Calculated properties

Formula & Space group & System & Method & Mean distance to the nearest neighbour [Å] & Mean distance from the Se site to its 4 nearest neighbours [Å] \\
\hline
CuAg2SbSe4 & I-42m, No. 121 & in the unit cell of Ag2CuSbS4 & DFT-r2SCAN & 2.374 & 2.449 \\